Computed values

Formula	Case	Method	Remark	Core-level Hf 4f7/2 binding energy (from the vacuum level of the adsorbate-free surface, calibrated to one measured line) [eV]
clean (001) face of HfO₂ in the monoclinic phase	surface Hf atom (bonded to 4 O, and to Cl of the adsorbate; 0.8 Å below the adsorbate-free surface's top heavy atom) beside reacted Cl2 (split into Cl (on Hf) and Cl (on O)), coverage 0.95 × 10¹⁴ cm⁻²	PBEsol ΔSCF on r²SCAN+rVV10 geometries	its lab check passed, but had no case like this; the surface is metastable, as it has a lower form; its calibration, in a metal, may not carry over; other products may be lower; less sure for a transition metal in a compound	21.73